Simulation summary

## monoclinic zirconium dioxide (P2₁/c), Zn_Zr, charge -1, spin 1/2, about C1 symmetry, nucleus: O with 2 Zr at 2.08 to 2.13 Å and 1 O at 2.39 Å, with the most spin
HSE06 results
remark: this charge is never the stable one
atomic p spin population ρ_p (PAW sphere): 0.628 electrons